First-principles data

When the neodymium sulfide Nd<sub>2</sub>S<sub>3</sub> (Pnma, no. 62) is calculated with r2SCAN shifted to the HSE06 gap, the refractive index at 589 nm (along a) is 2.85, the refractive index at 589 nm (along b) is 2.87 and the refractive index at 589 nm (along c) is 2.89.

We ran r2SCAN+rVV10 on C<sub>4</sub>H<sub>8</sub>AgNO<sub>2</sub>S (P2<sub>1</sub>2<sub>1</sub>2<sub>1</sub>, no. 19) and found that its energy above hull is 172 meV/atom, its cohesive energy is 4.23 eV/atom and its density is 2.51 g/cm³.

As measured, ZrF4 (monoclinic, C2/c) has a refractive index of 1.59 (at 589 nm, single value). As measured, ZrF4 (phase not stated) has a refractive index of 1.59 (monoclinic). When α-ZrF<sub>4</sub> is calculated with r2SCAN shifted to the HSE06 gap, the refractive index at 589 nm (across c) is 1.62 and the refractive index at 589 nm (along c) is 1.61.

We ran GW (G0W0 from r2SCAN) on alpha-MnSO<sub>4</sub> and found that its calculated band gap is 7.1 eV.

When Ba<sub>4</sub>Ga<sub>6</sub>O<sub>12</sub>S (I-43m, no. 217) is calculated with r²SCAN, the electron density of states mass is 0.42 m_e, the effective density of conduction states at 300 K is 6.8e+18 per cm³, the distance to the next conduction band is 1.94 eV, the hole mass is 40 m_e, the hole density of states mass is 34 m_e and the effective density of valence states at 300 K is 4.9e+21 per cm³.

When ScCmO<sub>3</sub> (Pnma, no. 62) is calculated with r²SCAN, the distance to the next valence band of its spin is 0.00 eV.

When SrLa7Cu3ZnO16 (P1) is calculated with r²SCAN, the field gradient Vzz (Sr) is -7.52 ×10²¹ V/m², the field gradient's asymmetry (Sr) is 0.37, the quadrupole coupling size (Sr) is 55.5 MHz, the highest NQR line (Sr) is 9.14 MHz, the field gradient Vzz (Zn) is 7.62 ×10²¹ V/m² and the field gradient's asymmetry (Zn) is 0.02.

When the lithium copper thorium sulfide LiCuThS<sub>3</sub> (Cmcm, no. 63) is calculated with r²SCAN, the electron mass (along a) is 0.92 m_e, the electron mass (along b) is 1.3 m_e and the electron mass (along c) is 3.0 m_e.

When the titanium nickel germanide Ti<sub>6</sub>NiGe<sub>2</sub> (P-62m, no. 189) is calculated with r²SCAN, the electrons per atom (filled shells, Ti 3d) is 2.9, the band centre from the Fermi level (filled shells, Ti 3d) is -1.44 eV, the electrons per atom (filled shells, Ni 3d) is 8.7, the band centre from the Fermi level (filled shells, Ni 3d) is -2.88 eV, the electrons per atom (filled shells, Ge 4s) is 1.4 and the band centre from the Fermi level (filled shells, Ge 4s) is -9.03 eV.

When intermetallic HfTa<sub>2</sub>Cr<sub>8</sub>Al (P3m1, no. 156) is calculated with r²SCAN (remark: metallic, and in good metals electrons carry most of the heat), the bulk over shear modulus is 2.69, the longitudinal sound speed is 5.84 km/s, the transverse sound speed is 2.91 km/s, the mean sound speed is 3.27 km/s, the Debye temperature is 407 K and the minimum lattice thermal conductivity is 1.1 W/(m K).

We ran r²SCAN on intermetallic Nb<sub>3</sub>Fe<sub>8</sub>Ga (R3m, no. 160) and found that its plasma frequency is 2.48 eV, its rms Fermi velocity is 2.03 ×10⁵ m/s, its resistivity times mean free path is 17.8 ×10⁻¹⁶ Ω m², its lowest plasma frequency is 2.32 eV, its highest plasma frequency is 2.56 eV and its resistivity times mean free path along best axis is 16.4 ×10⁻¹⁶ Ω m².

When Ti(SO<sub>3</sub>)<sub>2</sub> (P2<sub>1</sub>/c, no. 14) is calculated with r2SCAN+U, the field gradient Vzz (Ti) is 1.72 ×10²¹ V/m², the field gradient's asymmetry (Ti) is 0.81, the quadrupole coupling size (Ti) is 10.2 MHz, the highest NQR line (Ti) is 2.04 MHz, the field gradient Vzz (S) is -21.7 ×10²¹ V/m² and the field gradient's asymmetry (S) is 0.05.

When the calcium nickel boride Ca<sub>2</sub>Ni<sub>21</sub>B<sub>6</sub> (Fm-3m, no. 225) is calculated with r²SCAN (remark: metallic, and in good metals electrons carry most of the heat), the bulk over shear modulus is 2.43, the longitudinal sound speed is 6.32 km/s, the transverse sound speed is 3.26 km/s, the mean sound speed is 3.65 km/s, the Debye temperature is 502 K and the minimum lattice thermal conductivity is 1.5 W/(m K).

We ran r2SCAN+rVV10 on MnFeSe4 (P2/m) and found that its formation energy is -0.5 eV per atom.

We ran r2SCAN+rVV10 on C<sub>15</sub>H<sub>16</sub>N<sub>2</sub>O<sub>2</sub> (P-1, no. 2) and found that its electron density of states mass is 15 m_e, its effective density of conduction states at 300 K is 1.4e+21 per cm³, its distance to the next conduction band is 0.43 eV, its hole mass is 20 m_e, its hole density of states mass is 12 m_e and its effective density of valence states at 300 K is 1e+21 per cm³.

We ran r²SCAN on intermetallic SrMnAl<sub>11</sub> (C2/m, no. 12) and found that its elastic constant (C11) is 143 GPa, its elastic constant (C12) is 39.6 GPa, its elastic constant (C13) is 49.0 GPa, its elastic constant (C22) is 142 GPa, its elastic constant (C23) is 49.7 GPa and its elastic constant (C33) is 92.9 GPa.

When MgAl4O7 (C2/c) is calculated with r²SCAN, the field gradient Vzz (Mg) is -0.95 ×10²¹ V/m², the field gradient's asymmetry (Mg) is 0.33, the quadrupole coupling size (Mg) is 4.59 MHz and the highest NQR line (Mg) is 1.35 MHz.

We ran r2SCAN+U on orthorhombic perovskite CaMnO<sub>3</sub> and found that its net magnetic moment is 0.0 μB per atom.

We ran r²SCAN on Ir2O2F3 (C2/c) and found that its net magnetic moment is 0.0 μB per atom.

We ran r²SCAN on the strontium bismuth oxide SrBiO<sub>3</sub> (R-3c, no. 167) and found that its mean Bader basin volume (Sr) is 17.7 Å³, its mean Bader basin volume (Bi) is 14.6 Å³ and its mean Bader basin volume (O) is 15.3 Å³.

We ran r²SCAN on intermetallic ScZrPdAu (Pmm2, no. 25) and found that its mean Bader charge (Sc) is 1.61 e, its mean Bader charge (Zr) is 1.47 e, its mean Bader charge (Pd) is -1.53 e and its mean Bader charge (Au) is -1.55 e.

We ran r2SCAN+U on CaNiTi(PO<sub>4</sub>)<sub>3</sub> (R3c, no. 161) and found that its field gradient Vzz (Ca) is -5.36 ×10²¹ V/m², its field gradient's asymmetry (Ca) is 0.00, its quadrupole coupling size (Ca) is 5.29 MHz, its highest NQR line (Ca) is 1.13 MHz, its field gradient Vzz (Ni) is 0.26 ×10²¹ V/m² and its field gradient's asymmetry (Ni) is 0.00.

When intermetallic CaNi<sub>2</sub>Ga (R-3m, no. 166) is calculated with r²SCAN, the permittivity at 633 nm (ε1) is -1.6 and the permittivity at 633 nm (ε2) is 11.

When the yttrium gold fluoride Y<sub>2</sub>Au<sub>5</sub>F<sub>21</sub> (P2/c, no. 13) is calculated with r²SCAN, the electron mass (at 5° from the normal to the ab plane) is 3.5 m_e, the electron mass (at 5° from a) is 13 m_e and the electron mass (along b) is 34 m_e.

We ran HSE06 on Rb2SrP2O7 (C2/c) and found that its calculated band gap is 6.6 eV.

We ran r2SCAN+rVV10 on Tl4NpS4 (C2/m) and found that its electron mass within layers is 4.6 m_e, its electron density of states mass is 5.9 m_e, its effective density of conduction states at 300 K is 3.6e+20 per cm³, its distance to the next conduction band of its spin is 0.01 eV, its distance to the conduction bottom of the other spin is 0.59 eV and its hole mass is 0.82 m_e.

We ran r²SCAN on intermetallic Ca<sub>5</sub>LaPt<sub>6</sub> (Cmmm, no. 65) and found that its interband ε2 (3 eV) is 7.1 and its interband ε2 (5 eV) is 6.1.

We ran r²SCAN on TiMn2 (P63/mmc) and found that its permittivity at 633 nm (ε1) is 2.4 and its permittivity at 633 nm (ε2) is 27.

We ran r2SCAN+U on EuCo<sub>2</sub>(AsO<sub>4</sub>)<sub>2</sub> (R-3, no. 148) and found that its magnetisation is 0.073 T and its spin polarisation at Fermi level is 91 %.

We ran r²SCAN on Y6Au2Se (P21/c) and found that its volume is 28 Å³ per atom.

When intermetallic Sc<sub>2</sub>Fe<sub>3</sub>Al (P6<sub>3</sub>/mmc, no. 194) is calculated with r²SCAN, the reflectance (450 nm) is 54 %, the reflectance (550 nm) is 54 %, the reflectance (633 nm) is 57 % and the reflectance (650 nm) is 58 %.

We ran r²SCAN on intermetallic La<sub>6</sub>Rh<sub>4</sub>Ag (Cmcm, no. 63) and found that its plasma frequency is 2.31 eV, its rms Fermi velocity is 3.27 ×10⁵ m/s, its resistivity times mean free path is 32.1 ×10⁻¹⁶ Ω m², its lowest plasma frequency is 2.24 eV, its highest plasma frequency is 2.36 eV and its resistivity times mean free path along best axis is 29.9 ×10⁻¹⁶ Ω m².